DFT results

chlorinated m-HfO$_{2}$(-111) (2.3 terminal Cl/nm², 6.9 bridging Cl/nm²), reaction Ru(dmbd)(CO)3 → Ru(dmbd)(CO)2* + CO (Ru(dmbd)(CO)3 = tricarbonyl(2,3-dimethylbutadiene)ruthenium), cell footprint 1.31 nm² by r2SCAN+rVV10 (remark: includes the strain of a crowded layer) => d$_{TS}$(Ru–Cl) of the bond formed in the reaction 2.97 Å, Ru–C separation at the saddle point for the bond that breaks 2.68 Å, lower bound on the imaginary frequency of the transition state 99 cm^-1, zero-point correction to the TS energy referenced to the separated reactants -0.05 eV